Calculated properties

Compound	Symmetry	Theory	Remark	Formation energy [eV/atom]
monoclinic Ba₄CdSnAs₄	Cm, no. 8	PET-MAD-S 1.6 (machine-learned potential)	-	-1.10
trigonal Cu₆Br₂FI₃	P31m, no. 157	LAK	doubtful: it includes the strain energy of another functional's geometry	-0.54
Sn3SSe2	P-3m1	DFT (PBEsol)	-	-0.45
trigonal MgZn₅O₆	P31m, no. 157	MACE-MPA-0+D3(BJ) (machine-learned potential)	-	-1.79
Pd2GeSi	Pmn21	DFT (PBEsol)	doubtful: it includes the strain energy of another functional's geometry	-0.55
Ga2AlNP2	P3m1	WC	doubtful: it includes the strain energy of another functional's geometry	-0.34
monoclinic Sr₂HfZrS₄O₂	C2/m, no. 12	DFT-LDA	-	-2.52
Hf2SiGeTe8	Cm	vdW-DF-cx	doubtful: it includes the strain energy of another functional's geometry	-0.45